r²SCAN run on Cu6InZn6 (C2/m, monoclinic) finished: N(E) within ~0.4 eV of EF = 0.202 states/eV per atom
r²SCAN run on Ta3MoAs4P4 (Cm), neutral Ta vacancy (next to 5 As, 3 P and 3 Ta), 36-atom cell finished: N(E) within ~0.4 eV of EF = 0.317 states/eV per atom